one added water molecule (whole or as two hydroxyls) in amorphous In-Ga-Zn oxide (In:Ga:Zn = 10:1:1) by DD-PBE0 (remark: a learned potential made the glass; not checked against measurements, and a related check on crystals missed) -> standard deviation over sites beside voids of the energy as two hydroxyls less that as the whole molecule 0.37 eV